Computed values

## SiO2-covered Si(001) (model #3), O atom (bonded to 2 Si at 1.64 to 1.65 Å with an angle of 142°; 2.3 Å from the defect's centre; 0.1 Å into the Si from the interface) at a regular Si-Si bond with added O (charge 0; 1.5 Å into the Si from the interface) in a stack
HSE06 ΔSCF results
remark: atoms' shifts narrowly missed their lab check; one small model of the interface
XPS binding-energy shift of O 1s from the same atom's defect-free value: 0.31 eV

## 1L MoS2 covered by amorphous SiO2, O atom (bonded to 3 Si at 1.76 to 1.78 Å; 5.0 Å from the defect's centre; 5.9 Å into the amorphous SiO2 from the interface) at an O vacancy (charge +2; 2.7 Å into the amorphous SiO2 from the interface) in a stack
PBEsol ΔSCF on HSE06+D3(BJ) geometries results
remark: atoms' shifts narrowly missed their lab check; one small model of the interface; atoms move off their sites; not converged with the cell's size
O 1s CLS vs. mean BE inside defect-free a-SiO2: 3.11 eV
initial-state component of the O 1s binding-energy shift, referenced to the average peak position inside the pristine a-SiO2: 3.48 eV
final-state term in ΔE_B(O 1s), taking the interior mean of the defect-free amorphous SiO2 as zero: -0.37 eV

## a-In-Ga-O (cation ratio In:Ga = 1:2), O atom (neighbours Ga at 1.91 Å (which has 5 O), In at 2.07 Å (5 O), In at 2.15 Å (7 O)), quenched sample no. 3, free of defects
LAK ΔSCF on r2SCAN geometries results
remark: not checked against measurements; a learned potential made the glass
E_B(O 1s) − ⟨E_B(O 1s, defect-free film)⟩: -0.88 eV

## a-In-Ga-O (cation ratio In:Ga = 3:1), O atom (neighbours Ga at 1.96 Å (which has 4 O), In at 2.07 Å (5 O), In at 2.08 Å (5 O); 3.62 Å from the defect) at interstitial H (charge -1; as H on metal; nearest metals Ga at 1.7 Å, In at 2.3 Å, Ga at 2.9 Å, Ga at 3.2 Å and In at 3.3 Å)
LAK ΔSCF on r2SCAN geometries results
remark: not checked against measurements; a learned potential made the glass; usually not the lowest form at this charge; without the cell's charged background, about 0.2 eV higher per unit of positive charge
E_B(O 1s) − ⟨E_B(O 1s, defect-free film)⟩: -0.60 eV

## amorphous indium gallium zinc oxide with an atomic ratio of In:Ga:Zn = 3:2:1, O atom (neighbours Ga at 1.90 Å (which has 4 O), In at 2.28 Å (5 O), In at 2.34 Å (6 O), In at 2.35 Å (5 O); 2.48 Å from the defect) at an O vacancy (charge 0; the missing O was bonded to 4 In; nearest metals In at 1.7 Å, In at 2.1 Å, In at 2.1 Å, In at 2.3 Å and Ga at 3.3 Å)
LAK ΔSCF on r2SCAN geometries results
remark: not checked against measurements; a learned potential made the glass
E_B(O 1s) − ⟨E_B(O 1s, defect-free film)⟩: -0.25 eV

## monoclinic zirconia, vacancy–tantalum complex (Vac_{O}–Ta_{Zr}), charge -3, on the O site with 3 Zr at 2.05 to 2.16 Å, atom: O with 3 Zr at 2.07 to 2.29 Å and 1 Ta at 2.15 Å, 2.1 Å from the defect
PBEsol ΔSCF on r2SCAN geometries results
remark: such values missed their lab check
O 1s binding energy shift with respect to the corresponding site in the pristine bulk: -0.56 eV
O 1s XPS chemical shift vs. the mean of all oxygen sites in the defect-free crystal: -0.34 eV

## adsorbate-free Co (0001) facet, O atom (bonded to H, and to 3 Co of the surface) of intact adsorbed OH, surface coverage 1.19 nm⁻²
PBEsol ΔSCF on r2SCAN+rVV10 geometries results
remark: not checked against measurements
work-function-corrected O 1s binding energy shift vs. O with 2 bonded H neighbours in H2O vapour (Φ of the adsorbate-free surface added): -2.98 eV

## hexagonal boron nitride, silicon–oxygen complex (Si_{B}–O_{N}), at the measured lattice, charge 0, atom: O with 2 B at 1.44 Å and 1 Si at 1.91 Å, part of the defect
HSE06 ΔSCF on r2SCAN geometries results
remark: such values missed their lab check
O 1s binding energy minus that of oxygen substituting for nitrogen in charge state +1: -2.72 eV

## amorphous Hf0.5Zr0.5O2 on amorphous SiO2, O atom (bonded to 2 Si at 1.70 to 1.73 Å and 1 Zr at 2.27 Å; 3.7 Å from the defect's centre; 0.1 Å into the amorphous Hf0.5Zr0.5O2 from the interface) at an O vacancy (charge +2; 3.1 Å into the amorphous SiO2 from the interface) in a stack
r2SCAN ΔSCF on HSE06 geometries results
remark: atoms' shifts narrowly missed their lab check; one small model of the interface; includes a wider rearrangement of the stack
XPS binding-energy shift of O 1s from the same atom's defect-free value: 1.76 eV

## amorphous Al2O3 on the (001) surface of bixbyite In2O3, O atom (bonded to 2 Al at 1.70 to 1.72 Å with an angle of 132°; 2.9 Å from the defect's centre; 4.7 Å into the amorphous Al2O3 from the interface) at an O vacancy (charge +2; 1.9 Å into the amorphous Al2O3 from the interface) in a stack
PBEsol ΔSCF on HSE06 geometries results
remark: atoms' shifts narrowly missed their lab check; one small model of the interface; includes a wider rearrangement of the stack; includes this model's interface dipole
core-level O 1s binding-energy shift (relative to the mean line inside the bixbyite In2O3 without the defect): -0.10 eV
initial-state part of the O 1s shift (relative to the mean line inside the bixbyite In2O3 without the defect): -1.50 eV
final-state (screening) part of the O 1s shift (relative to the mean line inside the bixbyite In2O3 without the defect): 1.40 eV

## a-Ga-Zn-O (cation ratio Ga:Zn = 1:1), O atom (neighbours Ga at 1.82 Å (which has 4 O), Zn at 1.89 Å (3 O), Ga at 1.89 Å (4 O); 2.89 Å from the defect) at an O vacancy (charge +2; the missing O was bonded to 2 Ga and 2 Zn; nearest metals Ga at 1.9 Å, Zn at 2.2 Å, Zn at 2.3 Å, Ga at 3.3 Å and Zn at 3.6 Å)
r2SCAN ΔSCF results
remark: not checked against measurements; a learned potential made the glass; includes a lasting rearrangement of the glass; without the cell's charged background, about 0.2 eV higher per unit of positive charge
E_B(O 1s) − ⟨E_B(O 1s, defect-free film)⟩: 0.49 eV

## amorphous SiO2 on amorphous InGaZnO4, added O atom (bonded to 1 O at 1.45 Å, 1 Ga at 1.87 Å and 1 Zn at 2.00 Å; 1.7 Å into the amorphous InGaZnO4 from the interface) at interstitial O (charge 0; 1.7 Å into the amorphous InGaZnO4 from the interface) in a stack
r2SCAN ΔSCF on HSE06 geometries results
remark: atoms' shifts narrowly missed their lab check; one small model of the interface
O 1s CLS vs. mean BE inside defect-free a-InGaZnO4: 2.08 eV

## adsorbate-free W (110) facet, O atom (in C5H7CuO2; bonded to C and Cu) of the adsorbed product of the step Cu(acac)2 → Cu(acac)* + acac*, surface coverage 0.88 nm⁻²
RPBE ΔSCF on r2SCAN+rVV10 geometries results
remark: not checked against measurements; the product may have lower forms
work-function-corrected O 1s binding energy shift vs. O with 2 bonded H neighbours in H2O vapour (Φ of the adsorbate-free surface added): -3.99 eV

## rutile TiO2 in P42/mnm, Pt on Ti's site, charge -2, atom: O with 2 Ti at 1.89 Å and 1 Pt at 2.05 Å, 2.1 Å from the defect
r2SCAN ΔSCF results
remark: such values missed their lab check; the ground state's spin is unsure
O 1s core-electron binding energy shift (ΔCEBE) relative to the pristine lattice: 0.25 eV
initial-state contribution to the O 1s core-level shift relative to the perfect crystal: 0.42 eV
screening contribution to the O 1s binding-energy shift with respect to the pristine crystal: -0.17 eV

## amorphous Al2O3 on amorphous SiO2, O atom (bonded to 3 Al at 1.83 to 1.86 Å; 2.4 Å from the defect's centre; 4.7 Å into the amorphous Al2O3 from the interface) at an O vacancy (charge 0; 3.7 Å into the amorphous Al2O3 from the interface) in a stack
HSE06 ΔSCF results
remark: atoms' shifts narrowly missed their lab check; one small model of the interface
O 1s CLS vs. mean BE inside defect-free a-Al2O3: -0.29 eV

## amorphous indium gallium zinc oxide with an atomic ratio of In:Ga:Zn = 10:1:1, O atom (of a hydroxyl; neighbours In at 2.19 Å (which has 6 O), In at 2.39 Å (6 O), In at 2.42 Å (6 O); H at 0.972 Å; 0.97 Å from the defect) at interstitial H (charge -1; as a hydroxyl; nearest metals In at 2.5 Å, In at 2.6 Å, In at 2.7 Å, In at 2.7 Å and In at 3.0 Å)
r2SCAN ΔSCF results
remark: a learned potential made the glass; it may ionize in a larger cell; metals trap two of the electrons, and in HSE06 such forms are almost never as stable as charge +1; includes a lasting rearrangement of the glass; without the cell's charged background, about 0.2 eV higher per unit of positive charge
E_B(O 1s) − ⟨E_B(O 1s, defect-free film)⟩: 1.07 eV

## amorphous indium gallium zinc oxide with an atomic ratio of In:Ga:Zn = 5:1:6, O atom (neighbours Zn at 1.96 Å (which has 5 O), Zn at 1.98 Å (3 O), Zn at 1.99 Å (5 O), Zn at 2.30 Å (5 O), Zn at 2.44 Å (5 O); 3.79 Å from the defect) at an O vacancy holding one H (charge -1; as H on metal; the missing O was bonded to 2 In and 2 Zn; nearest metals Zn at 2.0 Å, In at 2.0 Å, Zn at 2.2 Å, In at 2.4 Å and Zn at 3.1 Å)
LAK ΔSCF on r2SCAN geometries results
remark: not checked against measurements; a learned potential made the glass; it may ionize in a larger cell; metals trap two of the electrons, and in HSE06 such forms are almost never as stable as charge +1; without the cell's charged background, about 0.2 eV higher per unit of positive charge
E_B(O 1s) − ⟨E_B(O 1s, defect-free film)⟩: -1.14 eV

## Al2O3 on In0.5Ga0.5As(001) (cation-term.), O atom (bonded to 3 Al at 1.75 to 1.84 Å; 1.7 Å from the defect's centre; 2.2 Å into the amorphous Al2O3 from the interface) at an O vacancy (charge +2; 1.7 Å into the amorphous Al2O3 from the interface) in a stack
r2SCAN ΔSCF on HSE06 geometries results
remark: atoms' shifts narrowly missed their lab check; one small model of the interface; the alloy is an ordered stand-in
O 1s CLS vs. mean BE inside defect-free a-Al2O3: 1.47 eV

## bare hexagonal La2O3(0001), O atom (bonded to C, and to La of the surface; one of 3 alike) of intact adsorbed Mo(CO)6, coverage 0.83 per nm²
HSE06 ΔSCF on r2SCAN+rVV10 geometries results
remark: its lab check passed, but had no case like this; the substrate's O line converged slowly; a bond of the surface opens; a little less sure, as it converged slowly
XPS chemical shift of O 1s from the substrate component: 4.57 eV

## amorphous indium gallium zinc oxide with an atomic ratio of In:Ga:Zn = 2:1:1, O atom (of a hydroxyl; neighbours Zn at 2.08 Å (which has 4 O), In at 2.17 Å (6 O), Zn at 2.21 Å (6 O); H at 0.972 Å; 0.97 Å from the defect) at interstitial H (charge +1; as a hydroxyl; nearest metals Zn at 2.5 Å, In at 2.6 Å, Zn at 2.7 Å, Ga at 2.9 Å and Zn at 2.9 Å)
r2SCAN ΔSCF results
remark: a learned potential made the glass; includes a lasting rearrangement of the glass; without the cell's charged background, about 0.2 eV higher per unit of positive charge
E_B(O 1s) − ⟨E_B(O 1s, defect-free film)⟩: 1.82 eV

## amorphous In2O3, O atom (neighbours In at 2.11 Å (which has 6 O), In at 2.11 Å (6 O), In at 2.27 Å (6 O), In at 2.64 Å (6 O)), defect-free, quenched sample 5
r2SCAN ΔSCF results
remark: not checked against measurements; a learned potential made the glass
E_B(O 1s) − ⟨E_B(O 1s, defect-free film)⟩: -0.13 eV

## HfO2/Ge(001), O atom (bonded to 2 Hf at 1.95 to 2.01 Å with an angle of 166°; 3.6 Å from the defect's centre; 2.5 Å into the amorphous HfO2 from the interface) at a Ge dangling bond (backed by two Ge and one O) with added Cl (charge 0; 0.1 Å into the amorphous HfO2 from the interface) in a stack
PBEsol ΔSCF on HSE06 geometries results
remark: atoms' shifts narrowly missed their lab check; one small model of the interface
O 1s CLS vs. mean BE inside defect-free a-HfO2: -1.07 eV
initial-state component of the O 1s binding-energy shift, referenced to the average peak position inside the pristine a-HfO2: -0.76 eV
final-state term in ΔE_B(O 1s), taking the interior mean of the defect-free amorphous HfO2 as zero: -0.31 eV

## hydroxylated α-Al2O3(0001), with 15.3 bridging OH per nm², O atom (in a molecule with no bond to the surface; bonded to H and C; accepting an H bond from O, donating an H bond to O) of intact adsorbed 2,2,6,6-tetramethyl-3,5-heptanedione (enol), coverage 0.73 per nm²
PBEsol ΔSCF on r2SCAN+rVV10 geometries results
remark: not checked against measurements
core-level O 1s binding-energy shift (relative to O bonded to H and C in gaseous Hthd): -0.27 eV

## rutile GeO2 in P42/mnm, Al on Ge's site next to As on Ge's site, charge 0, atom: O with 1 As at 1.80 Å, 1 Al at 1.91 Å and 1 Ge at 1.93 Å, 1.8 Å from the defect
HSE06 ΔSCF on r2SCAN geometries results
remark: such values missed their lab check
O 1s core-electron binding energy shift (ΔCEBE) relative to the pristine lattice: 0.11 eV

## a-In-Ga-O (cation ratio In:Ga = 1:5), O atom (neighbours Ga at 1.95 Å (which has 5 O), Ga at 2.01 Å (6 O), In at 2.07 Å (5 O), Ga at 2.26 Å (4 O); 2.57 Å from the defect) at interstitial H (charge -1; as H on metal; nearest metals Ga at 1.6 Å, In at 2.1 Å, Ga at 3.0 Å, Ga at 3.0 Å and Ga at 3.3 Å)
LAK ΔSCF on r2SCAN geometries results
remark: not checked against measurements; a learned potential made the glass; usually not the lowest form at this charge; without the cell's charged background, about 0.2 eV higher per unit of positive charge
E_B(O 1s) − ⟨E_B(O 1s, defect-free film)⟩: -0.92 eV

## amorphous In-Ga-Zn oxide (In:Ga:Zn = 1:3:6), O atom (of a hydroxyl; neighbours Ga at 1.87 Å (which has 5 O), Zn at 2.05 Å (4 O); H at 1.022 Å; 1.02 Å from the defect) at interstitial H (charge +1; as a hydroxyl; nearest metals Ga at 2.4 Å, Ga at 2.5 Å, Zn at 2.6 Å, Zn at 2.7 Å and Ga at 2.9 Å)
HSE06 ΔSCF on r2SCAN geometries results
remark: a learned potential made the glass; without the cell's charged background, about 0.2 eV higher per unit of positive charge
E_B(O 1s) − ⟨E_B(O 1s, defect-free film)⟩: 1.24 eV

## HfZrO4 in Pc, Mg on Hf's site next to Sr on Hf's site, polar orthorhombic phase, Hf and Zr in alternate (001) planes, charge 0, atom: O with 1 O at 1.51 Å, 1 Mg at 1.99 Å, 1 Zr at 2.23 Å and 1 Sr at 2.90 Å, 2.0 Å from the defect
PBEsol ΔSCF on r2SCAN geometries results
remark: such values missed their lab check; less sure, as charge may have moved towards the hole
O 1s binding energy shift with respect to the corresponding site in the pristine bulk: 2.13 eV
O 1s XPS chemical shift vs. the mean of all oxygen sites in the defect-free crystal: 1.90 eV

## α-cristobalite SiO2(101) surface with 4.9 OCH3 groups per nm², O atom (in OH; bonded to H, and to C of the surface; accepting an H bond from O, donating an H bond to O) of reacted H2O (split into CH4O (with CH3 from the slab, with no bond to the surface) and H (on O)), surface coverage 0.61 nm⁻²
PBEsol ΔSCF on r2SCAN+rVV10 geometries results
remark: not checked against measurements; other products may be lower
O 1s core-level shift with respect to O bound to 2 H atoms in gaseous H2O: -2.15 eV

## amorphous In-Ga-Zn oxide (In:Ga:Zn = 1:4:1), O atom (of a hydroxyl; neighbours Ga at 1.92 Å (which has 5 O), Ga at 1.92 Å (5 O); H at 0.973 Å; 0.97 Å from the defect) at an O vacancy holding two H (charge +2; as one H on metal and a hydroxyl; the missing O was bonded to 2 Ga and 1 Zn; nearest metals Ga at 1.8 Å, Ga at 1.9 Å, Zn at 2.6 Å, Ga at 2.9 Å and Ga at 3.7 Å)
r2SCAN ΔSCF results
remark: a learned potential made the glass; without the cell's charged background, about 0.2 eV higher per unit of positive charge
E_B(O 1s) − ⟨E_B(O 1s, defect-free film)⟩: 1.71 eV

## HfO2 on InGaZn4O7 (both amorphous), O atom (bonded to 3 Zn at 1.94 to 2.08 Å and 1 In at 2.21 Å; 4.9 Å from the defect's centre; 3.3 Å into the amorphous InGaZn4O7 from the interface) at an O vacancy with added N (charge +2; spin moment 1 μB; 0.6 Å into the amorphous HfO2 from the interface) in a stack
r2SCAN ΔSCF on HSE06 geometries results
remark: atoms' shifts narrowly missed their lab check; one small model of the interface; the mean of any spin-split line; includes a wider rearrangement of the stack
XPS binding-energy shift of O 1s from the same atom's defect-free value: 0.54 eV

## amorphous Ga-Zn oxide (Ga:Zn = 5:1), O atom (neighbours Ga at 1.85 Å (which has 4 O), Ga at 1.94 Å (5 O), Zn at 2.08 Å (4 O); 2.45 Å from the defect) at interstitial H (charge -1; as H on metal; nearest metals Ga at 1.6 Å, Zn at 1.9 Å, Ga at 3.0 Å, Ga at 3.2 Å and Ga at 3.2 Å)
HSE06 ΔSCF on r2SCAN geometries results
remark: not checked against measurements; a learned potential made the glass; usually not the lowest form at this charge; without the cell's charged background, about 0.2 eV higher per unit of positive charge
E_B(O 1s) − ⟨E_B(O 1s, defect-free film)⟩: -0.64 eV

## OH/H-terminated Si(100)-(2×1) (one of each per dimer, all OH on the same side of the dimer row), O atom (in a molecule with no bond to the surface; bonded to C; accepting an H bond from O) of intact adsorbed EtCOOH, surface coverage 0.85 nm⁻²
HSE06 ΔSCF on r2SCAN+rVV10 geometries results
remark: not checked against measurements; the surface is metastable, as it has a lower form; at best metastable, as a reacted form is lower
E_B(O 1s) minus E_B of O bonded to C in gaseous EtCOOH: -1.49 eV